{"compound": "elpasolite Cs2KCeF6", "method": "DFT-r2SCAN", "maximum local moment m_max [Bohr magnetons]": 0.93, "magnetic polarization J [T]": 0.05, "E(lowest non-FM order) − E(FM) [meV per magnetic atom]": 0.0}
{"compound": "Cr2OF5", "space_group": "C2", "method": "r2SCAN+U", "remark": "the magnetic order is undecided", "maximum local moment m_max [Bohr magnetons]": 2.12, "magnetic polarization J [T]": 0.65, "E(lowest non-FM order) − E(FM) [meV per magnetic atom]": -3}